{"formula": "Sb2Ti3V3", "sg": "R32", "xc": "DFT-r2SCAN", "max. atomic-sphere spin moment m_s [Bohr magnetons]": 1.13}
{"formula": "F5GaGe", "sg": "Immm", "xc": "DFT-r2SCAN", "minimum Ga–F interatomic distance [Å]": 1.86, "minimum Ge–F interatomic distance [Å]": 2.12}
{"formula": "InNa4Pu3S8", "sg": "R-3m", "xc": "DFT-r2SCAN", "formation energy from the elements [eV per atom]": -1.71}
{"formula": "Cu3FeO6", "sg": "Cmmm", "xc": "r2SCAN+U", "b-axis electron effective mass [mₑ]": 0.91, "effective electron mass in the a direction [mₑ]": 1.0, "electron effective mass along the c axis [mₑ]": 3.0}
{"formula": "LaPd9Sn2", "sg": "P4/mmm", "xc": "DFT-r2SCAN", "calculated bandgap [eV]": 0.00}
{"formula": "BaF7V2", "sg": "P21/c", "xc": "r2SCAN+U", "Ba 5p orbital occupancy per atom": 6.0, "mean energy of the filled barium 5p states measured from the valence band edge [eV]": -13.12, "V 3d orbital occupancy per atom": 3.2, "mean energy of the filled vanadium 3d states measured from the valence band edge [eV]": -2.23, "F 2p orbital occupancy per atom": 5.6, "mean energy of the filled fluorine 2p states measured from the valence band edge [eV]": -6.28}
{"formula": "Ca3PtZn8", "sg": "R-3m", "xc": "DFT-r2SCAN", "free-carrier plasma frequency [eV]": 4.68, "root-mean-square Fermi velocity [×10⁵ m/s]": 6.08, "ρ_0 × λ [×10⁻¹⁶ Ω m²]": 14.8, "plasma frequency along the direction where it is lowest [eV]": 4.67, "plasma frequency along the direction where it is highest [eV]": 4.70, "ρ_0λ along the best axis [×10⁻¹⁶ Ω m²]": 14.2}
{"formula": "GaPdPtTi", "sg": "I-4m2", "xc": "DFT-r2SCAN", "formation energy from the elements [eV per atom]": -0.79}
{"formula": "Ba2P2Se6", "sg": "R-3", "xc": "r2SCAN+rVV10", "Ba 5p orbital occupancy per atom": 6.0, "mean energy of the filled barium 5p states measured from the valence band edge [eV]": -12.96, "P 3p orbital occupancy per atom": 3.1, "Se 4p orbital occupancy per atom": 4.7, "mean energy of the filled selenium 4p states measured from the valence band edge [eV]": -2.15}
{"formula": "BaPt2Sr3", "sg": "C2/m", "xc": "r2SCAN+rVV10", "mean atoms-in-molecules (AIM) charge on Ba [e]": 0.97, "mean atoms-in-molecules (AIM) charge on Sr [e]": 0.99, "mean atoms-in-molecules (AIM) charge on Pt [e]": -1.97}
{"formula": "Co6CuLa12", "sg": "Im-3", "xc": "DFT-r2SCAN", "formation energy from the elements [eV per atom]": 0.02}
{"formula": "AgAs3Ge2", "sg": "Cc", "xc": "DFT-r2SCAN", "principal EFG component V_zz at the Ag site [×10²¹ V/m²]": 2.14, "EFG asymmetry parameter η at the Ag site": 0.69}